Calculated properties

dihafnium silicide (No. 140), Hf excess of 0.2 at.%; PBEsol + dilute-defect thermodynamics (remark: the same calculation in r2SCAN missed its lab check on diffusion in compounds; a lower path may exist); apparent activation energy for diffusion parallel to c by the Hf interstitial mechanism at 300 °C, formation and migration energies combined: 6.55 eV